{"compound": "SnInAg₂Sb₂", "space_group": "R3m, No. 160", "method": "PET-OMat-S (machine-learned potential)", "E_f [eV atom⁻¹]": 0.04}
{"compound": "Ca₂MgNBi", "space_group": "P4/mmm, No. 123", "method": "HSE", "E_f [eV atom⁻¹]": -0.92}
{"compound": "W₃Si₅Ge", "space_group": "C2, No. 5", "method": "r²SCAN", "E_f [eV atom⁻¹]": -0.15}
{"compound": "Y3RuNi2", "space_group": "P4/mmm", "method": "MACE-MPA-0 (machine-learned potential)", "E_f [eV atom⁻¹]": -0.37}
{"compound": "Na₂Y₂S₂TeSe", "space_group": "Amm2, No. 38", "method": "GGA-PBEsol", "E_f [eV atom⁻¹]": -1.61}
{"compound": "Zn₄HfSc", "space_group": "P4/mmm, No. 123", "method": "PET-MAD-S 1.6 (machine-learned potential)", "E_f [eV atom⁻¹]": -0.26}
{"compound": "BiInSnSe", "space_group": "P3m1, No. 156", "method": "r2SCAN+D3(BJ)", "E_f [eV atom⁻¹]": -0.26}
{"compound": "Al₂Ni₅La", "space_group": "I4/mmm, No. 139", "method": "HSE", "E_f [eV atom⁻¹]": -0.42}
{"compound": "HfScN", "space_group": "P6̄m2, No. 187", "method": "DFT-LDA", "E_f [eV atom⁻¹]": -1.53}
{"compound": "ZnAgZr₄", "space_group": "P4/mmm, No. 123", "method": "DFT-LDA", "remark": "doubtful: it includes the strain energy of another functional's geometry", "E_f [eV atom⁻¹]": -0.13}
{"compound": "scheelite-type LaAsO₄", "method": "HSE", "E_f [eV atom⁻¹]": -2.49, "experiment": "LaAsO4 (P21/c): formation enthalpy = -1556.9 kJ/mol (298 K)"}
{"compound": "ScRbGeCl₆", "space_group": "P312, No. 149", "method": "MACE-MPA-0 (machine-learned potential)", "E_f [eV atom⁻¹]": -1.81}
{"compound": "Mn₂V", "space_group": "I4/mmm, No. 139", "method": "BLYP", "E_f [eV atom⁻¹]": -0.10}
{"compound": "Sn₂Cd₂La₃", "space_group": "Immm, No. 71", "method": "r²SCAN", "E_f [eV atom⁻¹]": -0.68}
{"compound": "Zn₅CdSTe₃Se₂", "space_group": "Cm, No. 8", "method": "HSE", "E_f [eV atom⁻¹]": -0.71}
{"compound": "IrNaSe₂", "space_group": "R3̄m, No. 166", "method": "GGA-PBEsol", "E_f [eV atom⁻¹]": -0.57}
{"compound": "Mo₂SSe₂Te", "space_group": "P3m1, No. 156", "method": "SCAN+rVV10", "E_f [eV atom⁻¹]": -0.42}
{"compound": "Cs3Rb3Cl2Br4", "space_group": "C2", "method": "optB88-vdW", "E_f [eV atom⁻¹]": -2.18}
{"compound": "ZnScCd₂", "space_group": "F4̄3m, No. 216", "method": "DFT-LDA", "E_f [eV atom⁻¹]": -0.27}
{"compound": "Al₈HfY₃", "space_group": "P3m1, No. 156", "method": "HSE", "remark": "doubtful: it includes the strain energy of another functional's geometry", "E_f [eV atom⁻¹]": -0.54}
{"compound": "PdPt", "space_group": "P6̄m2, No. 187", "method": "PET-OMAD-S (machine-learned potential)", "E_f [eV atom⁻¹]": 0.00}
{"compound": "Rh₂RuTi₃", "space_group": "P4/mmm, No. 123", "method": "HSE", "E_f [eV atom⁻¹]": -0.92}
{"compound": "SnMo₄PN₂", "space_group": "P6̄m2, No. 187", "method": "vdW-DF3-opt1", "E_f [eV atom⁻¹]": -0.31}
{"compound": "Ru2GeZn", "space_group": "P4/mmm", "method": "optB86b-vdW", "E_f [eV atom⁻¹]": -0.09}
{"compound": "Ag₅Pt", "space_group": "P6̄2m, No. 189", "method": "optB88-vdW", "remark": "doubtful: it includes the strain energy of another functional's geometry", "E_f [eV atom⁻¹]": 0.02}
{"compound": "CaRbCsCl₂Br₂", "space_group": "I4mm, No. 107", "method": "PET-MAD-S 1.6 (machine-learned potential)", "E_f [eV atom⁻¹]": -2.42}
{"compound": "SbSe2", "space_group": "C2/m", "method": "DFT-LDA", "remark": "doubtful: it includes the strain energy of another functional's geometry", "E_f [eV atom⁻¹]": -0.16}
{"compound": "Ag₄SSe", "space_group": "P4mm, No. 99", "method": "BLYP", "remark": "doubtful: it relaxed to a cell whose proportions differ from the given one's by over 8%", "E_f [eV atom⁻¹]": -0.14}
{"compound": "Co4Al3Ge", "space_group": "Pmmm", "method": "rVV10", "remark": "doubtful: it includes the strain energy of another functional's geometry", "E_f [eV atom⁻¹]": -0.44}
{"compound": "Sc₂GeTe", "space_group": "R3m, No. 160", "method": "HSE", "remark": "doubtful: it includes the strain energy of another functional's geometry", "E_f [eV atom⁻¹]": -1.11}
{"compound": "La2Rh", "space_group": "R-3m", "method": "SevenNet-0 (machine-learned potential)", "E_f [eV atom⁻¹]": -0.57}
{"compound": "Ag₂PdY₃", "space_group": "P3̄m1, No. 164", "method": "GGA-PBEsol", "E_f [eV atom⁻¹]": -0.51}